Computed values

## rhombohedral GaScO3 [R32], +2.4% biaxial strain in the (0001) plane
DFT (r2SCAN) results
mean atomic volume: 11.0 Å³/atom